Computed values

Compound & Space group & Case & Functional & Result \\
\hline
Al2 Pd5 U1 & I4/mmm, no. 139 & (1 0 0) face & r²SCAN & specific surface energy 1.53 J m⁻² \\
LaPd4P2 & P42/mnm & - & r²SCAN & G 37 GPa; E 102 GPa \\
Ga15 Ir24 La8 Zn1 & Cmm2, no. 35 & - & r²SCAN & B0 183 GPa \\
Ca1 In2 Sb2 & P63/mmc, no. 194 & - & r²SCAN+rVV10 & density 5.38 g/cm3; decomposition energy (negative if stable) -16 meV atom⁻¹; atomisation energy per atom 3.19 eV atom⁻¹; N(EF) 0.03 per eV per atom \\